{"formula": "La₂Si₃O₉", "sg": "C2/m", "xc": "r2SCAN", "average QTAIM atomic volume of La [Å3]": 17.4, "average QTAIM atomic volume of Si [Å3]": 2.7, "average QTAIM atomic volume of O [Å3]": 12.7}